Computed values

| Crystal | System | Method | Remark | ΔE of dissociation at 0 K [eV] |
|---|---|---|---|---|
| gas-phase dissociation TaCl5(NMe3)⁺ (in loosely held pieces) → TaCl4(NMe3) + Cl⁺ | - | ωB97M-V//ωB97X-D3(BJ) | not checked against measurements | 7.92 |
| gas-phase dissociation AlH(SMe)⁺ → AlH + SMe⁺ | - | ωB97M-V//ωB97X-D3(BJ) | not checked against measurements | 4.64 |
| the gas-phase dissociation Ta(NtBu)(OH)⁻ → Ta(OH) + NtBu⁻ | - | ωB97M-V//ωB97X-D3(BJ) | not checked against measurements | 6.64 |
| gas-phase dissociation ZrF(NMe2)⁺ → Zr(NMe2)⁺ (rearranged) + F | - | ωB97M-V//ωB97X-D3(BJ) | not checked against measurements | 6.34 |
| ReO⁺ formation from gaseous ReO2⁺ by neutral loss of O | - | ωB97M-V//ωB97X-D3(BJ) | not checked against measurements; a ground state's spin is unsure | 5.82 |
| removal of one neutral chlorine atom from gaseous RuCl4⁻ to leave RuCl3⁻ | - | ωB97M-V//ωB97X-D3(BJ) | not checked against measurements | 2.78 |
| removal of one neutral bromine atom from gaseous HfBr2⁻ to leave HfBr⁻ | - | ωB97M-V//ωB97X-D3(BJ) | not checked against measurements | 5.33 |
| the gas-phase dissociation ZnH(NEtMe)⁻ → ZnH + NEtMe⁻ | - | ωB97M-V//ωB97X-D3(BJ) | not checked against measurements; the ion is at best metastable | 2.10 |
| gas-phase dissociation TaCl4(dmp)⁻ → TaCl4⁻ + dmp | dmp: 3-dimethylaminopropyl | ωB97M-V//ωB97X-D3(BJ) | not checked against measurements; a ground state's spin is unsure | 3.37 |
| cleavage of free TiF(OH)⁺ into Ti(OH) and F with the charge retained on the F fragment | - | ωB97M-V//ωB97X-D3(BJ) | not checked against measurements; a ground state's spin is unsure | 16.75 |
| the gas-phase dissociation AlHEt⁻ → AlH + C2H5⁻ | - | ωB97M-V//ωB97X-D3(BJ) | not checked against measurements | 2.87 |
| the gas-phase dissociation NiCl2(OH2)⁻ (in loosely held pieces) → NiCl2⁻ + H2O | - | ωB97M-V//ωB97X-D3(BJ) | not checked against measurements | 0.37 |
| gas-phase dissociation 2-C4F8⁻ → CF3CFCFCF2 + F⁻ | parent molecule: (E)-octafluoro-2-butene | ωB97M-V//ωB97X-D3(BJ) | not checked against measurements; the ion is twisted about the double bond | 2.39 |
| gas-phase dissociation Ga(iPr)3⁺ → Ga(iPr)2⁺ + iPr | - | ωB97M-V//ωB97X-D3(BJ) | not checked against measurements | 0.95 |
| unimolecular decomposition BHI2⁻ → H⁻ + BI2 in vacuum | - | ωB97M-V//ωB97X-D3(BJ) | not checked against measurements | 4.55 |
| cleavage of free MoF5(NH2)⁺ into MoF4(NH2) and F with the charge retained on the F fragment | - | ωB97M-V//ωB97X-D3(BJ) | not checked against measurements | 10.16 |